compound  case  theory  remark  bond length C-N [Å]  shortest bond length C-C [Å]  longest bond length C-C [Å]  height above the adsorbate-free surface's top heavy atom [Å]
amorphous HfO2 with 6.7 OH per nm²  C atom (in C12H29N3Ta; bonded to N and 3 C) of the adsorbed product of the step O-H* + Ta(NtBu)(NEt2)3 → O-Ta(NtBu)(NEt2)2* + HNEt2, coverage 0.84 per nm²  r2SCAN+rVV10  one small patch, and a learned potential made the glass; the product may have lower forms  1.44  1.53  1.54  0.3